Calculated properties

When the (010) surface of SrV2O6 (C2/m) (5.4 Å film) is calculated with HISS+SOC, the ionization energy is 8.19 eV.
We ran HSE03 on the (100) surface plane of K3InBr4 (potassium indium bromide) (I4/mmm, tetragonal) (6.5 Å film) and found that its ionization energy is 5.12 eV.
We ran SOGGA on the (110) surface plane of RbKCdO2 (rubidium potassium cadmium oxide) (I4mm, tetragonal) (11.3 Å film) and found that its ionization energy is 3.94 eV.
When the (11-20) surface plane of InAl3BAs5 (R3m, rhombohedral) (3.9 Å film) is calculated with PBEsol, the ionization energy is 5.34 eV.